formula & case & method & remark & standard deviation over atoms of the initial-state N 1s shift [eV] \\
\hline
(001)-oriented monoclinic HfO$_{2}$ between (001)-oriented TaN electrodes & mean line of the regular N atoms inside the electrode in a stack & PBEsol on r2SCAN geometries & one small model of the interface; the stack has a lower, rebuilt form & 0.23 \\
amorphous Al2O3 between TiN(001) electrodes & mean line of the regular N atoms inside the electrode in a stack & PBEsol on r2SCAN geometries & one small model of the interface; the stack has a lower, rebuilt form & 0.02 \\